First-principles data

We ran r²SCAN+rVV10 on one B atom on free-standing monolayer h-BN with a four-atom hole (one B and its three neighbours) (at the transition state for passing through) (remark: bonds of the sheet break open; changing places with one of the sheet's atoms may be far easier) and found that its total magnetic moment μ$_{tot}$ (spin contribution) is 1 μB.
We ran HSE06 hybrid DFT on Cu on Si's site near the interface of pseudomorphic Si0.75Ge0.25 on Si(001) (2.0 Å into the Si0.75Ge0.25 from interface 1, at a site bonded to 4 Si) (remark: one site in one model) and found that its net spin magnetic moment in charge state 0 is 1 μB, its distance from the Cu atom to its nearest bonded neighbor, Si, in the 0 charge state is 2.317 Å, its IAO charge of the Cu atom, charge state 0 is 0.65 e and its Hirshfeld spin population of the most spin-polarized atom, Cu, charge state 0 is 0.17 μB.
When an N vacancy near the interface of SiO2 on GaN(1-100) (3.3 Å into the GaN from interface 1, at a site bonded to 4 Ga) is calculated with HSE06 hybrid DFT (remark: one site in one model), the net spin magnetic moment in charge state +2 is 1 μB, the shortest Ga-Ga distance across the vacancy in charge state +2 is 3.34 Å and the Hirshfeld spin population of the most spin-polarized atom, Ga, charge state +2 is 0.18 μB.
We ran r2SCAN meta-GGA on an extra Rh atom in silicon-rich hydrogenated amorphous silicon nitride (SiN:H) with 13% H (charge +1, mean over cells' lowest sites) (remark: the glass is a bond-switching model) and found that its net spin magnetization is 0.0 μB.
When the arsenic vacancy (V_As) close to the interface of gallium-terminated GaAs(001) with HfO$_{2}$ (7.6 Å into the GaAs from interface 1, the upper cation-terminated (001) face of GaAs against HfO2, at a site bonded to 4 Ga) is calculated with HSE06 hybrid DFT (remark: one site in one model), the net spin magnetic moment in charge state 0 is 1 μB, the shortest Ga-Ga distance across the vacancy in charge state 0 is 2.79 Å and the Hirshfeld spin population of the most spin-polarized atom, Ga, charge state 0 is 0.33 μB.
When an interstitial O atom near the interface of Al$_{2}$SiO$_{5}$ with GaN(0001) (1.3 Å into the amorphous Al2SiO5 from interface 2, the N face, (000-1), of GaN against Al2SiO5, bonded to 2 Al + 1 Si at charge +2, bonded to 3 Al at charge -2) is calculated with HSE06 hybrid DFT (remark: one site in one model; the defect moves or rebonds away from this site), the net spin magnetic moment in charge state +1 is 1 μB, the distance from the O atom to its nearest bonded neighbor, Si, in the +1 charge state is 1.606 Å, the IAO charge of the O atom, charge state +1 is -0.89 e and the Hirshfeld spin population of the most spin-polarized atom, N, charge state +1 is 0.33 μB.
When C on N's site with added H near the interface of Al2O3 on GaN(0001) (6.1 Å into the GaN from interface 2, the N face, (000-1), of GaN against Al2O3) is calculated with HSE06 hybrid DFT (remark: one site in one model), the net spin magnetic moment in charge state 0 is 0.00 μB.
When a V_O–N complex near the m-HfO$_{2}$(001)/a-SiO$_{2}$ interface (0.7 Å into the monoclinic HfO2 from interface 1) is calculated with HSE06 hybrid DFT (remark: one site in one model; the defect moves or rebonds away from this site), the net spin magnetic moment in charge state +4 is 1 μB, the distance from the N atom to its nearest bonded neighbor, O, in the +4 charge state is 1.272 Å, the IAO charge of the N atom, charge state +4 is 0.12 e and the Hirshfeld spin population of the most spin-polarized atom, N, charge state +4 is 0.49 μB.
When interstitial Fe inside the layer in free-standing monolayer InSe is calculated with HSE06 hybrid DFT (remark: the same atoms are lower as another defect; such sites, shapes and spins missed their lab check), the total spin magnetization for charge state +2 is 4 μB, the nearest-neighbor Fe–Se distance in charge state +2 is 2.40 Å, the q$_{Bader}$(Fe), charge state +2 is 0.65 e, the total spin magnetization for charge state +1 is 3 μB, the nearest-neighbor Fe–Se distance in charge state +1 is 2.37 Å and the q$_{Bader}$(Fe), charge state +1 is 0.43 e.
When a threefold-coordinated Ge atom with one dangling bond and three Ge neighbours, near the interface between GeO$_{2}$ and Ge(111) (0.8 Å into the Ge from interface 2) is calculated with HSE06 hybrid DFT (remark: one site in one model), the net spin magnetic moment in charge state +1 is 0.00 μB, the minimum bond length at the Ge atom (Ge–Ge bond), charge state +1 is 2.409 Å and the IAO charge of the Ge atom, charge state +1 is 0.30 e.
When an O vacancy with added N near the interface of amorphous ZrO2 on amorphous Al2O3 (0.1 Å into the amorphous Al2O3 from interface 1) is calculated with HSE06 hybrid DFT (remark: one site in one model), the net spin magnetic moment in charge state +3 is 2 μB, the distance from the N atom to its nearest bonded neighbor, O, in the +3 charge state is 1.247 Å, the IAO charge of the N atom, charge state +3 is -0.07 e and the Hirshfeld spin population of the most spin-polarized atom, N, charge state +3 is 1.13 μB.
We ran HSE06 hybrid DFT on an O vacancy near the interface of SiO2 on Si(110) (4.3 Å into the amorphous SiO2 from interface 1, at a site bonded to 2 Si) (remark: one site in one model) and found that its net spin magnetic moment in charge state 0 is 0.00 μB and its shortest Si-Si distance across the vacancy in charge state 0 is 2.42 Å.
When H interstitial near the Ge(001) interface with Al$_{2}$O$_{3}$ (0.0 Å into the amorphous Al2O3 from interface 2, the lower (001) face of Ge against Al2O3, bonded to 1 O at charge +1, bonded to 1 Ge at charge -1) is calculated with HSE06 hybrid DFT (remark: one site in one model), the net spin magnetic moment in charge state +1 is 0.00 μB, the distance from the H atom to its nearest bonded neighbor, O, in the +1 charge state is 0.965 Å and the IAO charge of the H atom, charge state +1 is 0.38 e.
We ran HSE06 hybrid DFT on H-decorated P_C near the interface of SiO$_{2}$ on 4H-SiC(11$\bar{2}$0) (2.1 Å into the 4H-SiC from interface 1) (remark: one site in one model) and found that its net spin magnetic moment in charge state 0 is 0.00 μB.
When a single In impurity atom in glassy SiOₓ with x = 1.75 (charge +1, mean over cells' lowest sites) is calculated with r2SCAN meta-GGA (remark: the glass is a bond-switching model), the net spin magnetization is 0.0 μB.
We ran HSE06 hybrid DFT on an N vacancy with added O near the interface of SiO2 on Si3N4 (model 2) (0.0 Å into the amorphous Si3N4 from interface 1) (remark: one site in one model) and found that its net spin magnetic moment in charge state -1 is 0.00 μB, its distance from the O atom to its nearest bonded neighbor, Si, in the -1 charge state is 1.598 Å and its IAO charge of the O atom, charge state -1 is -0.91 e.
When an O vacancy with added S near the interface of amorphous SiO$_{2}$ on monolayer MoS$_{2}$ (1.8 Å into the amorphous SiO2 from interface 1) is calculated with HSE06+D3(BJ) (remark: one site in one model), the net spin magnetic moment in charge state 0 is 0.00 μB, the distance from the S atom to its nearest bonded neighbor, Si, in the 0 charge state is 2.107 Å and the IAO charge of the S atom, charge state 0 is -0.48 e.
We ran rev-vdW-DF2 on r²SCAN+rVV10 geometries on one F atom on freestanding N-doped porous graphene (one C₆ ring removed, N substituting for the 6 rim atoms) (where it lands) and found that its total magnetic moment μ$_{tot}$ (spin contribution) is 0.00 μB.
When fluorine interstitial close to the amorphous HfO$_{2}$/amorphous InGa$_{3}$Zn$_{2}$O$_{8}$ interface (5.4 Å into the amorphous InGa3Zn2O8 from interface 1, bonded to 1 Ga at charge +1, bonded to 2 Zn at charge -1) is calculated with HSE06 hybrid DFT (remark: one site in one model), the net spin magnetic moment in charge state 0 is 1 μB, the distance from the F atom to its nearest bonded neighbor, Ga, in the 0 charge state is 1.856 Å, the IAO charge of the F atom, charge state 0 is -0.58 e and the Hirshfeld spin population of the most spin-polarized atom, O, charge state 0 is 0.81 μB.
We ran HSE06 hybrid DFT on a Ge dangling bond (backed by two Si and one Ge) with added F near the interface of SiO2 on relaxed Si0.5Ge0.5(001) (0.5 Å into the Si0.5Ge0.5 from interface 2) (remark: one site in one model) and found that its net spin magnetic moment in charge state 0 is 0.00 μB, its distance from the F atom to its nearest bonded neighbor, Ge, in the 0 charge state is 1.759 Å and its IAO charge of the F atom, charge state 0 is -0.54 e.
When O interstitial near the Si(001) interface with Al$_{2}$O$_{3}$ (0.5 Å into the amorphous Al2O3 from interface 2, the lower (001) face of Si against Al2O3, bonded to 2 Si at charge 0, bonded to 3 Al at charge -2) is calculated with HSE06 hybrid DFT (remark: one site in one model), the net spin magnetic moment in charge state 0 is 0.00 μB, the distance from the O atom to its nearest bonded neighbor, Si, in the 0 charge state is 1.613 Å and the IAO charge of the O atom, charge state 0 is -0.87 e.
When the oxygen vacancy (V_O) close to the interface of indium-terminated InAs(001) with Al$_{2}$O$_{3}$ (1.8 Å into the amorphous Al2O3 from interface 2, the lower cation-terminated (001) face of InAs against Al2O3, at a site bonded to 3 Al) is calculated with HSE06 hybrid DFT (remark: one site in one model; the defect moves or rebonds away from this site), the net spin magnetic moment in charge state +2 is 0.00 μB and the shortest Al-Al distance across the vacancy in charge state +2 is 2.58 Å.
When interstitial oxygen close to the interface of a-HfO$_{2}$ on 1L WSe$_{2}$ (0.2 Å into the monolayer WSe2 from interface 1, bonded to 1 Hf + 1 Se at charge 0, bonded to 3 Hf at charge -2) is calculated with HSE06+D3(BJ) (remark: one site in one model), the net spin magnetic moment in charge state 0 is 0.00 μB, the distance from the O atom to its nearest bonded neighbor, Se, in the 0 charge state is 1.685 Å and the IAO charge of the O atom, charge state 0 is -0.80 e.
We ran HSE06 hybrid DFT on interstitial Ga near the interface of a-SiO$_{2}$ on a-InGaZnO$_{4}$ (interface model 2) (2.3 Å into the amorphous SiO2 from interface 2, bonded to 4 O at charge +3, bonded to 1 O at charge +1) (remark: one site in one model; its depth differs with its charge) and found that its net spin magnetic moment in charge state +2 is 1 μB, its distance from the Ga atom to its nearest bonded neighbor, O, in the +2 charge state is 1.961 Å, its IAO charge of the Ga atom, charge state +2 is 0.80 e and its Hirshfeld spin population of the most spin-polarized atom, Ga, charge state +2 is 0.55 μB.
We ran HSE06 hybrid DFT on a •N≡Si2Ga dangling bond with an added F, near the interface of Si$_{3}$N$_{4}$ on polar-face Al$_{0.25}$Ga$_{0.75}$N (1.1 Å into the amorphous Si3N4 from interface 1, the metal face, (0001), of Al0.25Ga0.75N against Si3N4) (remark: one site in one model; the passivant doesn't stay bonded at the defect; the defect moves or rebonds away from this site) and found that its net spin magnetic moment in charge state -2 is 0.00 μB, its distance from the F atom to its nearest bonded neighbor, Al, in the -2 charge state is 1.846 Å and its IAO charge of the F atom, charge state -2 is -0.49 e.
When Mg_Se in free-standing monolayer 2H-WSe$_{2}$ is calculated with HSE06 hybrid DFT (remark: such sites, shapes and spins missed their lab check), the total spin magnetization for charge state -1 is 1 μB, the nearest-neighbor Mg–W distance in charge state -1 is 2.72 Å and the q$_{Bader}$(Mg), charge state -1 is 1.46 e.
We ran HSE06+D3(BJ) on a missing oxygen atom with 2 added hydrogen atoms near the monolayer-WSe$_{2}$/amorphous-Al$_{2}$O$_{3}$ interface (1.7 Å into the amorphous Al2O3 from interface 1) (remark: one site in one model) and found that its net spin magnetic moment in charge state 0 is 0.00 μB.
When interstitial H near the interface of amorphous Al2O3 on ZnO(11-20) (5.5 Å into the ZnO from interface 1, bonded to 1 O at charge +1, bonded to 3 Zn at charge -1) is calculated with HSE06 hybrid DFT (remark: one site in one model), the net spin magnetic moment in charge state -1 is 0.00 μB, the distance from the H atom to its nearest bonded neighbor, Zn, in the -1 charge state is 1.829 Å and the IAO charge of the H atom, charge state -1 is -0.58 e.
When an extra W atom in hydrogenated amorphous silicon, with 10% H (charge +1, mean over cells' lowest sites) is calculated with r2SCAN meta-GGA (remark: a learned potential made the glass; charge or spin leaves the guest in some cells), the net spin magnetization is 1 μB.
When N on O's site near the interface of amorphous Al2O3 on amorphous InGaZn4O7 (6.4 Å into the amorphous InGaZn4O7 from interface 1, at a site bonded to 1 Ga + 1 In + 2 Zn) is calculated with HSE06 hybrid DFT (remark: one site in one model), the net spin magnetic moment in charge state +5 is 0.00 μB, the distance from the N atom to its nearest bonded neighbor, O, in the +5 charge state is 1.231 Å and the IAO charge of the N atom, charge state +5 is 0.25 e.
We ran RPBE-D3(0) on r²SCAN+rVV10 geometries on a single Si atom on pristine freestanding graphene (where it lands) and found that its total magnetic moment μ$_{tot}$ (spin contribution) is 2 μB.
We ran HSE06 hybrid DFT on interstitial Fe near the interface of Si4O5N2 on Si(001) (0.2 Å into the Si from interface 2, bonded to 1 N + 4 Si at charge +2, bonded to 1 N + 5 Si at charge -1) (remark: one site in one model) and found that its net spin magnetic moment in charge state +2 is 2 μB, its distance from the Fe atom to its nearest bonded neighbor, N, in the +2 charge state is 2.109 Å, its IAO charge of the Fe atom, charge state +2 is 0.62 e and its Hirshfeld spin population of the most spin-polarized atom, Fe, charge state +2 is 2.30 μB.